WMo2 (P-1) was studied in optPBE-vdW, where its electronic DOS in a window of about ±0.2 eV centered on the Fermi energy equals 0.597 states/eV per atom.